First-principles data

With r²SCAN+D3(BJ)-ATM, we obtain for the GaNb(001) surface (space group I4$_1$/amd) (14.8 Å thick) an average DOS within approximately ±0.2 eV of the Fermi level of 0.615 states/eV per atom.
Calculations on the BiGaSr(110) surface (space group Pnma) (8.4 Å thick) with r²SCAN yield an average DOS within approximately ±0.2 eV of the Fermi level of 0.201 states/eV per atom.
With rVV10, we obtain for a sheet of Sn3Se4 (space group R-3m) (1 layer) (remark: doubtful) an average DOS within approximately ±0.2 eV of the Fermi level of 0.579 states/eV per atom.
With r²SCAN+SOC, we obtain for the Sc$_3$GeN(100) surface (space group P4/mbm) (9.1 Å thick) an average DOS within approximately ±0.2 eV of the Fermi level of 0.886 states/eV per atom.
With GGA-PBEsol, we obtain for the RuYO$_3$(001) surface (space group Pnma) (5.1 Å thick) an average DOS within approximately ±0.2 eV of the Fermi level of 0.642 states/eV per atom, a spin polarization around the Fermi energy of 7.36 % and a largest on-site spin moment of 1.531 Bohr magnetons.
Calculations on the Mo$_2$WTa(110) surface (space group P4/mmm) (9.0 Å thick) with GGA-PBEsol yield an average DOS within approximately ±0.2 eV of the Fermi level of 0.769 states/eV per atom.
With GGA-PBEsol, we obtain for CuFeHf$_2$ (space group P4/mmm) an average DOS within approximately ±0.2 eV of the Fermi level of 0.836 states/eV per atom, an average v$_F$ of 3.102 10⁵ m/s, a spin polarization around the Fermi energy of 15.23 %, a G$_{VRH}$ of 43.84 GPa, a VRH Young's modulus of 120.2 GPa and an elastic stiffness coefficient c$_{11}$ of 203.3 GPa.
With AM05, we obtain for the ZnLaAsN(11-20) surface (space group R3m) (5.9 Å thick) an average DOS within approximately ±0.2 eV of the Fermi level of 0.836 states/eV per atom.
With GGA-PBEsol, we obtain for the Ag$_2$ScY$_3$(101) surface (space group P4/mmm) (17.0 Å thick) an average DOS within approximately ±0.2 eV of the Fermi level of 1.174 states/eV per atom.
Calculations on the ZnMn$_2$C(11-20) surface (space group R3m) (5.6 Å thick) with GGA-PBEsol yield an average DOS within approximately ±0.2 eV of the Fermi level of 0.480 states/eV per atom, a spin polarization around the Fermi energy of 6.23 % and a largest on-site spin moment of 2.439 Bohr magnetons.
Calculations on a (100)-oriented film of Al$_3$Sc$_2$Ge$_2$ (around 10 Å in thickness, indices relative to the ordered structure's axes, outermost Al exchanged for In) with r²SCAN yield an average DOS within approximately ±0.2 eV of the Fermi level of 0.445 states/eV per atom.
With GGA-PBEsol, we obtain for the Al$_2$ZnAu$_2$(010) surface (space group Pmmn) (4.3 Å thick) an average DOS within approximately ±0.2 eV of the Fermi level of 0.416 states/eV per atom.